DFT results

formula; space group; functional; calculated density [g/cm3]; energy relative to competing phases [meV/atom]; E_coh per atom [eV atom⁻¹]
LiSi6C6; P3m1; r²SCAN; 2.94; 40; 6.04